## tetragonal Cu5 Mn1 P1 [P4/mmm]
PBEsol results
density: 7.574 g/cm³
mean distance to the nearest neighbour: 2.394 Å
lattice constant a: 3.765 Å
lattice constant c: 6.243 Å
mean distance from the Cu site to its first shell of neighbours: 2.493 Å